Computed values

formula & space group & functional & result \\
\hline
Cd$_{2}$GeBr$_{6}$ & P$\bar{3}$1m & HSE06 & computed least direct gap 3.87 eV; computed band gap with spin-orbit coupling 3.27 eV \\
CaCoFeF$_{6}$ & P4$_{2}$nm & r2SCAN+U & computed least direct gap 3.42 eV \\
C$_{4}$H$_{12}$N$_{6}$ & P2$_{1}$/c & HSE06 & computed least direct gap 6.28 eV; computed band gap with spin-orbit coupling 5.94 eV \\
KCrF$_{4}$ & Cmcm & r2SCAN+U & computed least direct gap 3.16 eV \\